When a surface Ru atom (bonded to 9 Ru, and to I and Ti of the adsorbate; 1.1 Å below the adsorbate-free surface's top heavy atom; one of 2 alike) beside intact adsorbed TiI4 on Ru(0001), with a quarter layer of O in hcp hollows (2×2) (coverage 0.99 per nm²) is calculated with r²SCAN+rVV10 (remark: partly dissociated, with a bond stretched by over 18%; at best metastable, as a reacted form is lower; a bond of the surface opens), the shortest Ru-Ru bond distance is 2.59 angstrom, the largest bond length d(Ru–Ru) is 2.81 angstrom, the Ru(surface)-I(adsorbate) bond distance is 2.77 angstrom and the Ru(surface)-Ti(adsorbate) bond distance is 3.06 angstrom.